Computed values

monoclinic Hf<sub>2</sub>VS<sub>4</sub>Se<sub>2</sub> (space group C2/m), free-standing 2D crystal, 2 monolayers by PBEsol+DMFT -> largest paramagnetic-state d-shell local moment at long times 1.161 μ_B, maximum short-time (τ = 0) d-shell moment 1.929 μ_B, m*/m<sub>band</sub> 2.443
orthorhombic ZrNb<sub>2</sub>VN<sub>4</sub>(1 0 0) slab (space group Imm2), film thickness 5.9 Å by DFT-HSE06 -> density of states within about 0.2 eV of the Fermi energy 0.335 states/eV per atom